CCSD(T)//ωB97X-D3(BJ) gives the electron-induced heterolytic cleavage SbF5 → SbF4⁺ + F⁻ in the gas phase (remark: not checked against measurements) a reaction threshold energy from thermochemistry at 0 K of 10.80 eV. r2SCAN-D4//ωB97X-D3(BJ) predicts that the gas-phase dissociative ionization e⁻ + Pt(PMe3) → Pt⁺ + PMe3 + 2 e⁻ (remark: not checked against measurements; includes a large, rough spin-orbit shift) has a reaction threshold energy from thermochemistry at 0 K of 12.70 eV. PBE0-D3(BJ)//ωB97X-D3(BJ) predicts that dissociative electron ionisation of an isolated HfClBr3 molecule giving neutral HfBr3, Cl⁺ and 2 outgoing electrons (remark: not checked against measurements) has a reaction threshold energy from thermochemistry at 0 K of 18.15 eV. CCSD(T)//ωB97X-D3(BJ) predicts that the gas-phase dissociative ionization e⁻ + InCl2(NMe2) → InCl(NMe2)⁺ (as loosely held pieces) + Cl + 2 e⁻ (remark: not checked against measurements) has a reaction threshold energy from thermochemistry at 0 K of 9.00 eV. r2SCAN-D4//ωB97X-D3(BJ) predicts that the electron-induced heterolytic cleavage RuOCl2 → RuCl2⁺ + O⁻ in the gas phase (remark: not checked against measurements; a ground state's spin is unsure) has a reaction threshold energy from thermochemistry at 0 K of 12.54 eV. B2GP-PLYP-D3(BJ)//ωB97X-D3(BJ) predicts that the gas-phase dissociative ionization e⁻ + OsH2 → OsH + H⁺ + 2 e⁻ (remark: not checked against measurements) has a reaction threshold energy from thermochemistry at 0 K of 16.30 eV. B2GP-PLYP-D3(BJ)//ωB97X-D3(BJ) gives the gas-phase dissociative ionization e⁻ + NbEtF4 → NbF4 + C2H5⁺ + 2 e⁻ (remark: not checked against measurements) a reaction threshold energy from thermochemistry at 0 K of 10.33 eV. r2SCAN-D4//ωB97X-D3(BJ) gives the gas-phase ion-pair formation e⁻ + Se(vinyl) → Se⁻ + C2H3⁺ + e⁻ (remark: not checked against measurements) a reaction threshold energy from thermochemistry at 0 K of 9.91 eV. B2GP-PLYP-D3(BJ)//ωB97X-D3(BJ) predicts that the electron-induced heterolytic cleavage NbFCl2 → NbCl2⁺ + F⁻ in the gas phase (remark: not checked against measurements) has a reaction threshold energy from thermochemistry at 0 K of 10.49 eV. ωB97M-V//ωB97X-D3(BJ) gives the gas-phase ion-pair formation e⁻ + GeCl3(NEt2) → GeCl3⁻ + NEt2⁺ (rearranged) + e⁻ (remark: not checked against measurements) a reaction threshold energy from thermochemistry at 0 K of 4.24 eV. ωB97M-V//ωB97X-D3(BJ) gives the gas-phase dissociative ionization e⁻ + OsI3 → OsI2⁺ + I + 2 e⁻ (remark: not checked against measurements) a reaction threshold energy from thermochemistry at 0 K of 10.69 eV. PBE0-D3(BJ)//ωB97X-D3(BJ) gives the gas-phase dissociative electron attachment e⁻ + MoEtCl → MoCl + C2H5⁻ (remark: not checked against measurements) a reaction threshold energy from thermochemistry at 0 K of 2.84 eV. B2GP-PLYP-D3(BJ)//ωB97X-D3(BJ) gives dissociative electron ionisation of an isolated RuH2(PF3)2 molecule giving neutral RuH(PF3)2, H⁺ and 2 outgoing electrons (remark: not checked against measurements) a reaction threshold energy from thermochemistry at 0 K of 16.46 eV. r2SCAN-D4//ωB97X-D3(BJ) predicts that the gas-phase ion-pair formation e⁻ + pyrimidine → C4H3N2⁺ (SMILES [c]1cncnc1) + H⁻ + e⁻ (remark: not checked against measurements) has a reaction threshold energy from thermochemistry at 0 K of 12.83 eV. PBE0-D3(BJ)//ωB97X-D3(BJ) gives the gas-phase dissociative electron attachment e⁻ + AuCl → Au⁻ + Cl (remark: not checked against measurements) a reaction threshold energy from thermochemistry at 0 K of 0.85 eV. r2SCAN-D4//ωB97X-D3(BJ) gives the gas-phase ion-pair formation e⁻ + InMe2(SiMe3) → InMe2⁻ + SiMe3⁺ + e⁻ (remark: not checked against measurements) a reaction threshold energy from thermochemistry at 0 K of 7.53 eV. CCSD(T)//ωB97X-D3(BJ) predicts that the gas-phase dissociative ionization e⁻ + TaCl2I → TaCl2⁺ + I + 2 e⁻ (remark: not checked against measurements; includes a large, rough spin-orbit shift; a ground state's spin is unsure) has a reaction threshold energy from thermochemistry at 0 K of 11.05 eV. B2GP-PLYP-D3(BJ)//ωB97X-D3(BJ) predicts that the gas-phase dissociative ionization e⁻ + SiCl3(acac) → SiCl2(acac)⁺ + Cl + 2 e⁻ (acac: acetylacetonato) (remark: not checked against measurements) has a reaction threshold energy from thermochemistry at 0 K of 8.85 eV. ωB97M-V//ωB97X-D3(BJ) gives dissociative electron ionisation of an isolated MoHCl3 molecule giving neutral MoHCl2, Cl⁺ and 2 outgoing electrons (remark: not checked against measurements) a reaction threshold energy from thermochemistry at 0 K of 16.80 eV. ωB97M-V//ωB97X-D3(BJ) predicts that Al(OH)2⁺ formation from gas-phase AlCl(OH)2 (e⁻ + AlCl(OH)2 → Al(OH)2⁺ + Cl + 2e⁻) (remark: not checked against measurements; a structure keeps a stray imaginary mode) has a reaction threshold energy from thermochemistry at 0 K of 12.32 eV. PBE0-D3(BJ)//ωB97X-D3(BJ) predicts that the reaction HfF4(py)(g) + e⁻ → HfF3(py)(g) + F⁻(g) (py: pyridine) (remark: not checked against measurements) has a reaction threshold energy from thermochemistry at 0 K of 3.12 eV. r2SCAN-D4//ωB97X-D3(BJ) predicts that the electron-induced heterolytic cleavage SiFClI2 → SiFClI⁺ + I⁻ in the gas phase (remark: not checked against measurements) has a reaction threshold energy from thermochemistry at 0 K of 7.91 eV. CCSD(T)//ωB97X-D3(BJ) predicts that the gas-phase dissociative ionization e⁻ + SnCl2(NH3) → SnCl2⁺ + NH3 + 2 e⁻ (remark: not checked against measurements) has a reaction threshold energy from thermochemistry at 0 K of 10.90 eV. B2GP-PLYP-D3(BJ)//ωB97X-D3(BJ) predicts that the gas-phase dissociative electron attachment e⁻ + GeF4(thf) → GeF4⁻ + THF (thf: tetrahydrofuran) (remark: not checked against measurements) has a reaction threshold energy from thermochemistry at 0 K of -0.75 eV.